Computed values

At the DFT-PBEsol level, hexagonal ordered Mg<sub>0.75</sub>Zn<sub>0.25</sub>Se [P-6m2, no. 187] shows a bulk elastic modulus of 54 GPa.
At the SevenNet-l3i5+D3(BJ) (machine-learned potential) level, trigonal WMoS<sub>2</sub>Se<sub>2</sub> [P3m1, no. 156] (+2.4% (0001) biaxial strain) shows a mean atomic volume of 20 Å³/atom.
At the DFT-PBE level, w-BN shows a Debye temperature (elastic) of 1890 K. Measurements on it find a Debye temperature of 1400 K (wurtzite, 300 K).
According to WC, cubic perovskite RbZnF<sub>3</sub> [Pm-3m, no. 221] has a calculated bandgap energy of 3.7 eV.
At the vdW-DF-cx level, hexagonal GaVTe<sub>4</sub> [P-6m2, no. 187] shows a calculated bandgap energy of 0.0 eV.
According to DFT-PBEsol, Ta3WMo2 [Amm2] (-2.25% uniaxial strain along [010]) has a D(E) averaged from about 0.2 eV below to about 0.2 eV above E<sub>F</sub> of 0.667 states/eV per atom, an energy relative to the unstrained structure of 5.588 meV atom⁻¹ and a σ (uniaxial, tension positive) of -4.426 GPa.
According to HSE06@PBE, monoclinic AlB<sub>2</sub>N<sub>3</sub> [Cm, no. 8] (under an applied pressure of 12 GPa) has a calculated bandgap energy of 4.2 eV.
According to DFT-r2SCAN, rocksalt CsCl has a calculated bandgap energy of 5.5 eV. In the lab, CsCl (Pm-3m) shows a band gap of 8.3 eV.
According to WC, trigonal Sr<sub>3</sub>ZrTi<sub>2</sub>O<sub>9</sub> [P-3m1, no. 164] (+1.5% shear, axes [11-20] and [0001]) has a hole conductivity effective mass (directional harmonic mean) of 1.156 m0, an energy relative to the unstrained structure of 1.054 meV atom⁻¹ and a σ<sub>shear</sub> of 1.794 GPa.
According to PBEsol0, 3C-SiC has a calculated bandgap energy of 2.9 eV. When it is measured, the band gap is 2.39 eV (3C).
At the PET-OMat-S+D3(BJ) (machine-learned potential) level, hexagonal HfSiC<sub>2</sub> [P6<sub>3</sub>mc, no. 186] (remark: without LO-TO splitting) shows a top zone-centre optical mode of 844 cm-1.
According to DFT-PBE, monoclinic Ta<sub>3</sub>GeSi<sub>5</sub> [Cm, no. 8] has an average nearest-neighbor distance at the 10-coordinate Ta site of 2.721 Å.